DFT results

crystal & space group & case & theory & remark & result & experiment \\
\hline
Al₂Sc₆N & Fm-3m & - & r2SCAN & - & K_0 83 GPa & - \\
Ti6C2N & P42/mnm & - & HSE06 & - & calculated band-gap energy 0.00 eV & - \\
Bi₂SbTe₄ & Imma & - & PBEsol & - & heat of formation -0.12 eV/atom & - \\
Au2Cu2Sn3Bi & P3m1 & - & BEEF-vdW & - & calculated band-gap energy 0.00 eV & - \\
(11-20) Al₄NiCo₂ surface & R3m & 5.4 Å thick & SevenNet-l3i5 (machine-learned potential) & - & surface energy γ 1.79 J/m^2 & - \\
(11-20) B8 MgTe surface & - & 12.5 Å thick & HSE06 & - & calculated band-gap energy 2.38 eV & bulk MgTe (zincblende, F-43m): band gap = 3.4 eV (direct, low temperature) \\
CaSr₂BN₃ & P4/mmm & - & r2SCAN+SOC & - & calculated band-gap energy 1.26 eV & - \\
Cu₂Ba₃Cs₂Sb₂S₁₀ & P-1 & Sn substitutional on Sb, site fraction 1/4 & r2SCAN & - & substitutional energy 0.29 eV & - \\
Pt₁₃Fe₃ & Amm2 & neutral Fe-site vacancy (next to 3 Fe and 9 Pt), iron-rich, 32 atoms/cell & SevenNet-0 (machine-learned potential) & - & energy of formation 0.86 eV & - \\
mitrofanovite Pt₃Te₄ & - & Rh substitutional on Pt (next to 3 Pt and 3 Te), dopant: Rh, 8.33% & PBEsol & - & density of electronic states g(E) within roughly 0.4 eV on either side of the Fermi level 0.355 states/eV per atom & - \\
NiHf₂P & P-1 & As substitutional on P, site fraction 1/8 & PET-OMat-S (machine-learned potential) & - & substitutional energy 0.83 eV & - \\
(11-20) CoFe₄Mn₂ surface & R3m & 3.6 Å thick & PBEsol & doubtful & magnetization M 1.91 μB per atom & - \\
Sc2Rh4Pt2B & I4/mmm & - & r2SCAN & - & heat of formation -0.94 eV/atom & - \\
Cr₂₃C₆ & Fm-3m & Fe substitutional on Cr (12-fold site), site fraction 1/23 & MACE-MPA-0 (machine-learned potential) & - & substitutional energy 0.10 eV & - \\
MnAu9Ag2 & P4/mmm & neutral O interstitial, 24-atom cell & LDA & not the ground state & density of electronic states g(E) within roughly 0.4 eV on either side of the Fermi level 0.340 states/eV per atom; electron spin polarization in an energy window around E_F -16.07 %; total spin magnetic moment of the cell 8.942 μB; largest local magnetic moment (spin contribution) 4.038 μB & - \\
AlGa₄In₃N₈ & R3m & Pb substitutional on In (site 2 of 3), site fraction 1/9 & LDA & doubtful & total spin magnetic moment of the cell 0.000 μB; largest local magnetic moment (spin contribution) 0.000 μB & - \\
Pd₃CaBa₂O₆ & Fmmm & Sr substitutional on Ba (8-fold site), dopant: Sr, 12.5% & HSE06 & - & calculated largest E_g near the Fermi energy 3.086 eV; calculated E_LUMO − E_HOMO 3.086 eV & - \\
TaMoRuRh5 & Amm2 & - & SOGGA & - & density of electronic states g(E) within roughly 0.4 eV on either side of the Fermi level 0.635 states/eV per atom & - \\
SnGeSiO6 & P312 & (11-20) surface, 4.8 Å film & HSE06 & - & calculated band-gap energy 3.40 eV & - \\
(010) MnTiSb surface & Pnma & 7.6 Å thick & BLYP & doubtful & magnetization M 0.67 μB per atom & - \\
CsRb2Na15As6 & P31m & - & r2SCAN & - & onset energy of strong light absorption (abs. coeff. 10/μm) 1.750 eV; R at 589 nm 30.67 %; n(589 nm) 3.154; 589 nm extinction coefficient 0.971; n(193 nm) 0.774; 193 nm extinction coefficient 1.327 & - \\
K2SrBe2F8 & R-3m & Mg substituting for Be, 1 in 8 & PBEsol & - & substitutional energy 0.65 eV & - \\
Hf₂Se₃Te & C2/m & neutral O in an interstitial position, 24-atom simulation cell & r2SCAN+D3(BJ) & - & density of electronic states g(E) within roughly 0.4 eV on either side of the Fermi level 0.055 states/eV per atom & - \\
MoWGe₂ & - & slab cut parallel to the (11-20) plane, around 10 angstroms thick, outermost germanium swapped out for carbon & r2SCAN & - & WF 3.87 eV & - \\